First-principles data

Q: What does hybrid DFT (HSE06) give for an O vacancy near the interface of amorphous Al2O3 on amorphous In3GaZn2O8 (2.0 Å into the amorphous Al2O3 from interface 1, at a site bonded to 2 Al + 1 In) (remark: one site in one model; one charge is only metastable; a nearby site is lower; a lower state of another sort isn't counted; includes a wider rearrangement of the stack; not converged with the cell's size; a lower structure may be missing; this method missed its lab check)?
A: The (+2/+1) charge transition level above the a-In$_3$GaZn$_2$O$_8$ VBM is 3.25 eV, the E$_C$ − E$_t$ (+2/+1, a-In$_3$GaZn$_2$O$_8$) is -0.98 eV, the (+2/+1) charge transition level above the a-Al$_2$O$_3$ VBM is 3.17 eV, the E$_C$ − E$_t$ (+2/+1, a-Al$_2$O$_3$) is 2.27 eV, the (+2/0) charge transition level above the a-In$_3$GaZn$_2$O$_8$ VBM is 2.72 eV and the E$_C$ − E$_t$ (+2/0, a-In$_3$GaZn$_2$O$_8$) is -0.46 eV.

Q: What does TASK give for interstitial O near the interface of amorphous HfO2 on amorphous In3GaZn2O8 (1.8 Å into the amorphous In3GaZn2O8 from interface 1, bonded to 1 Hf + 1 In + 1 O at charge +2, bonded to 2 Hf + 1 Zn at charge -2) (remark: one site in one model; the glass itself may hold the carrier; its depth differs with its charge; the same calculation in HSE06 missed its lab check)?
A: The (0/-2) charge transition level above the a-In$_3$GaZn$_2$O$_8$ VBM is 0.45 eV.